Compound & Space group & System & Functional & Result \\
\hline
CaCuSe2 & P4/mmm & - & MACE-MPA-0 (machine-learned potential) & c11 104.7 GPa; c12 55.50 GPa; c13 16.52 GPa; c33 66.24 GPa; c44 7.54 GPa \\
anhydrite (CaSO4) & Cmcm & +1.6% uniaxial strain along [100], other dimensions held & PBEsol & strain energy per atom 0.833 meV atom⁻¹; σ_uniaxial (tensile > 0) 1.847 GPa \\
ordered Cs0.5Na0.5F & P4/mmm & - & PBEsol & heat of formation -2.5 eV atom⁻¹ \\
BaZrSi3O9 & P-6c2 & -4.5% biaxial strain in the (0001) plane, other dimensions held & HSE06 & theoretical direct gap E_g,dir 7.048 eV \\